Simulation summary

formula  system  method  remark  photon energy at which the O K-edge absorption cross section first reaches 0.25 Mb [eV]  centroid energy of the O K-edge absorption spectrum between 528 and 548 eV [eV]  location of the 1st of 2 maxima in the O K-edge absorption cross-section [eV]  O K-edge absorption peak energy (2nd of 2 peaks) [eV]
a-InGaZnO4 obtained at a quenching rate of 270 K ps⁻¹  O atom (neighbours Ga at 1.88 Å (which has 4 O), Ga at 1.97 Å (5 O), In at 2.24 Å (5 O), In at 2.55 Å (6 O)), undefected host, quenched structure no. 3, broadening width 1 eV, energies corrected to reproduce the experimental peak in ZnO  LAK with a full core hole on r2SCAN geometries  such values missed their lab check; a learned potential made the glass  532.34  538.41  535.0  544.1